Calculated properties

Calculations on HfTa2S2Se4 in P3m1 with HSE06+D3(BJ) yield a DOS within ~0.2 eV of E_F of 0.385 states/eV per atom. With rev-vdW-DF2, we obtain for TaW2S4Se2 in P3m1 ((0001) in-plane biaxial strain of +2.25%, no out-of-plane cell relaxation) a DOS within ~0.2 eV of E_F of 0.292 states/eV per atom, a strain-induced change in total energy of 14.42 meV per atom and a direction-averaged in-plane stress σ_ip (positive for tension) of 5.189 GPa. With GGA-PBEsol, we obtain for MnCu5As in P4/mmm (pressurized to 20 GPa) a DOS within ~0.2 eV of E_F of 0.530 states/eV per atom, a degree of spin polarisation around E_F of -29.38 % and a maximum site-projected spin moment of 3.328 μB. Calculations on LiAg2BiSe4 in I-4 with SOGGA yield a DOS within ~0.2 eV of E_F of 0.367 states/eV per atom. With WC, we obtain for MnFe2Al3 in Cmmm (at 6 GPa) a DOS within ~0.2 eV of E_F of 0.926 states/eV per atom, a degree of spin polarisation around E_F of -68.38 % and a maximum site-projected spin moment of 2.031 μB. Calculations on TiMoN in I4_1md ([110] axis strained uniaxially by -1%) with GGA-PBEsol yield a DOS within ~0.2 eV of E_F of 0.847 states/eV per atom, a strain-induced change in total energy of 1.041 meV per atom and a uniaxial normal stress (compression negative) of -2.579 GPa. With HSE06, we obtain for Sc3CoGa3Ge2 in P-62m a DOS within ~0.2 eV of E_F of 0.207 states/eV per atom. With GGA-PBEsol, we obtain for ScPt2Ni in I4/mmm a DOS within ~0.2 eV of E_F of 1.124 states/eV per atom, an avg. Fermi velocity v_F of 2.275 10⁵ m/s, a degree of spin polarisation around E_F of -49.15 %, a VRH shear modulus G of 82.22 GPa, a VRH Young's modulus of 216.7 GPa and a C11 of 272.9 GPa.